compound	system	method	remark	result
amorphous ZrSiO4	reaction Si-O + H2 → Si-H + H-O of one molecule with one Si-O bond, at one 1.64 Å bond picked as typical, with the attacked Si bonded to 4 O, and the leaving O to 2 Si at an angle of 120° to the bond	PBE0-D3(BJ) on r2SCAN+rVV10 geometries	the same calculation in r2SCAN+rVV10 missed its lab check on reaction energies; a learned potential made the glass; other bonds change too; the search is unsure in glasses with a metal	reaction energy (from the free gas and the empty glass, negative if favourable) 1.50 eV
β-Si3N4(0001) with 6.0 NH2 and 6.0 NH per nm²	reaction N-SiHCl2* + NH2 → N-SiCl2* + NH3 (hydrogen abstraction by a radical; following N-H* + SiHCl3 → N-SiHCl2* + HCl; the grafted Si is bonded to one NH of the surface), 1.50 nm² cell	r2SCAN+rVV10	not checked against measurements	reaction energy (from the separated reactants to the separated products) -0.83 eV; reaction energy (from the separated reactants to the adsorbed products, before desorption) -1.07 eV; desorption energy of the gaseous product 0.25 eV
α-phase Al2O3(0001) surface after hydroxylation, with an areal density of bridging OH of 15.3 nm⁻²	reaction O-H* + (O)2HfCl2* → (O)3HfCl* + HCl (later ligand exchange; following O-H* + HfCl4 → O-HfCl3* + HCl and then O-H* + O-HfCl3* → (O)2HfCl2* + HCl; the grafted Hf is bonded to two O and one OH of the surface), 1.37 nm² supercell	ωB97M-V//r2SCAN+rVV10	not checked against measurements	reaction energy (to the separated products, at the best site found) 1.59 eV
the reaction SiI2OH* → SiIOH* + I* on Si-terminated hexagonal MoSi2(10-11)	-	RPBE//rev-vdW-DF2	not checked against measurements; the surface itself rearranges	reaction energy (each species adsorbed separately) -0.53 eV
reaction Ru(Me-amd)2(CO)2* → Ru(Me-amd)(CO)2* + Me-amd* on Ru(10-15) precovered with 17.7 Si per nm²	1.69 nm² cell, Me-amd: N,N'-dimethylacetamidinate	rev-vdW-DF2	this method puts whole depositions too far uphill; the surface itself rearranges; the layer rearranges into a lower form than its reference; the layer is metastable	reaction energy (each species adsorbed separately) -2.70 eV
*AlH2(CH2CHCH2) → *AlH(CH2CHCH2) + *H on Ni2Al3(10-11) (Al-terminated)	-	r2SCAN+rVV10//rev-vdW-DF2	this method puts whole depositions too far uphill	reaction energy (each species adsorbed separately) -0.19 eV
reaction Si(CH3)3(OCH(CH2N(CH3)2)(CH3))* → dmap* + Si(CH3)3* on Cu(111)	dmap: 1-dimethylamino-2-propoxide	optB88-vdW//rev-vdW-DF2	not checked against measurements	reaction energy (each species adsorbed separately) 0.46 eV
dissociation step *CHCCHCHCHC → *CCHCHCHC + *CH on the (111) facet of Pt	-	rev-vdW-DF2	not checked against measurements	reaction energy (each species adsorbed separately) -0.51 eV
SiH3Cl(ads) → SiH2Cl(ads) + H(ads) on Si-terminated CoSi2(111), PF3-precovered at 1.8 nm⁻²	supercell area of 1.12 nm²	RPBE//rev-vdW-DF2	not checked against measurements	reaction energy (each species adsorbed separately) -0.65 eV
dissociation of adsorbed CH3CH2C into adsorbed CH3CHC and H on the Si/Ti-terminated Ti5Si3(0001) surface	-	r2SCAN+rVV10//rev-vdW-DF2	not checked against measurements; run without spin, with rev-vdW-DF2's change with spin added; the program warned about an electronic state	reaction energy (each species adsorbed separately) -0.88 eV
reaction SiH3CH3* → CH3* + SiH3* on Ru/Si-terminated CsCl-type RuSi(110) precovered with 6.2 CO per nm²	supercell area of 0.97 nm²	optB88-vdW//rev-vdW-DF2	not checked against measurements; it may split as it lands; the surface itself rearranges	reaction energy (each species adsorbed separately) 0.00 eV
Cl/Si0.5Ge0.5(100)-(2×1) at a coverage of one Cl on each dimer atom	etch step (*Si)SiCl3 + *Ge-Cl → *Si-*Ge + SiCl4(g), where the two that stay were already bonded before the step (SiCl4 leaving, with a neighbour's Cl; once the site has reacted with 2 HCl), at the Si initially coordinated to three Cl (2.04, 2.04, 2.04 Å) and one Si (2.38 Å), cleavage of its 2.38 Å bond, 1.22 nm² surface cell	HSE06-D3(BJ)//r2SCAN+rVV10	r2SCAN+rVV10 missed its lab check on desorption; includes the strain of a crowded layer; may include the relief of strain in an etched pit; one random arrangement of the alloy	reaction energy (to the separated products) 0.98 eV; desorption energy of the gaseous product 0.33 eV